## tetragonal Pd2TaV (space group P4mm)
rMS-RPBEl results
spin polarisation near the Fermi level: 24.42 %
largest spin moment on one atom: 0.555 μB

## Zn4P6N12Se (space group I-43m), neutral N vacancy, 46-atom cell
DFT (PBEsol) results
net spin moment of the cell: 1 μB
largest spin moment on one atom: 0.114 μB

## monoclinic Au3CuO8Rb4 (space group Cm)
DFT (PBEsol) results
remark: doubtful: it relaxed to a cell whose proportions differ from the given one's by over 8%
volume: 21.0 Å³ per atom

## tetragonal Co3MoNi4(100) surface (space group I4/mmm), 8.7 Å slab
SevenNet-l3i5 (machine-learned potential) results
surface energy: 2.36 J/m²

## orthorhombic gallium vanadate(110) surface (space group Cmcm), 4.6 Å slab
DFT (r2SCAN) results
electron affinity: 6.07 eV

## orthorhombic Al3AsPSb (space group C222_1)
r2SCAN+D3(BJ) results
remark: doubtful: it includes the strain energy of another functional's geometry
formation energy: -0.48 eV per atom

## PbBi3Fe3TiO12 (space group P1), neutral O vacancy (site 11 of 12), 40-atom cell, from the pure elements
hybrid DFT (HSE06) results
remark: not the ground state
formation energy: 3.15 eV

## tetragonal CdMg2O4Zn (space group I-42m), Cu replacing Cd, 1 in every 8 substituted
GAM results
net spin moment of the cell: 1 μB
largest spin moment on one atom: 0.512 μB